formula  case  functional  remark  result
freestanding (1̄11)-oriented monoclinic ZrO₂ (P21/c) thin film with a thickness of 5 cation layers  HF coverage of 1 per 44 Å² on each side  r²SCAN+rVV10  not checked against measurements  mean bond length of F bound to 1 cation (at the surface) 2.07 Å; mean Bader charge of F bound to 1 cation (at the surface) -0.79 e; mean bond length of O bound to 3 cations (at the surface) 2.14 Å; mean Bader charge of O bound to 3 cations (at the surface) -1.32 e; mean bond length of O bound to 4 cations (at the surface) 2.19 Å; mean Bader charge of O bound to 4 cations (at the surface) -1.35 e
single molybdenum adatom on Ru(0001) whose surface layer is a quarter Zn  -  RPBE  the same calculation in r2SCAN+rVV10 missed its lab check on metal adatoms; the added element's arrangement is assumed  adsorption energy from the free atom (negative if bound) -4.972 eV
gaseous isocyanic acid (HNCO)  O atom (bonded to C), single molecule in vacuum  HSE06 ΔSCF on r²SCAN+rVV10 geometries  -  core-level O 1s binding energy (from the vacuum level, calibrated to one measured line) 540.29 eV; core-level O 1s binding-energy shift (relative to O bonded to 2 H in gaseous H2O) 0.39 eV
hole-induced peroxide defect (self-trapped holes, net charge +2) in underdense amorphous InGaZnO₄ (5.53 g/cm³)  averaged over VBM sites  HISS  a learned potential made the glass; not checked against measurements, and a related check on crystals missed  transition level below conduction band (+2/0) 2.26 eV; transition level above valence band (+2/0) 1.16 eV
hydroxylated (101) surface of α-cristobalite SiO₂, 4.9 OH nm⁻², all single silanols  reaction O-HfI3* + H → O-HfI2* + HI (ligand's removal by a hydrogen atom; following O-H* + HfI4 → O-HfI3* + HI; the grafted Hf is bonded to one O and one OH of the surface), 1.63 nm² surface cell  rev-vdW-DF2//r²SCAN+rVV10  not checked against measurements  adsorption energy before reaction (negative if bound) -0.03 eV; reaction energy (from the separated reactants to the separated products) 0.37 eV; reaction energy (from the separated reactants to the adsorbed products, before desorption) -0.38 eV; desorption energy of the gaseous product 0.76 eV
F atom transfer from adsorbed TaF₃ to the Al-terminated Al₃Ta(110) surface, leaving TaF₂*  -  rev-vdW-DF2  -  Ta-F distance in the transition state (breaking bond) 2.82 Å; magnitude of the transition state's imaginary frequency (rigid slab) 70 cm-1; net Bader charge on the adsorbate in the transition state -1.81 e; zero-point correction to the forward barrier -0.01 eV
amorphous Si3N4 with 4.3 NH2 and 4.3 NH per nm²  C atom (in C7H6O; bonded to 3 C) of reacted benzaldehyde (inserted into a surface Si-N bond), coverage 0.86 per nm²  PBEsol ΔSCF on r²SCAN+rVV10 geometries  not checked against measurements; one small patch, and a learned potential made the glass; the surface is metastable, as it has a lower form; other products may be lower  core-level C 1s binding-energy shift (relative to C bonded to 3 C in gaseous benzaldehyde) -1.28 eV
Cl dopant at the O site of amorphous Ga-Zn-O with cation ratio Ga:Zn = 1:2  fourfold O site in the pristine host with Ga at 1.85 Å and Zn at 1.97, 2.02 and 2.12 Å, EF = EC, ½Cl₂ and ½O₂ as references  HISS  a learned potential made the glass; not checked against measurements; one site in one model  formation energy (charge +1) 2.50 eV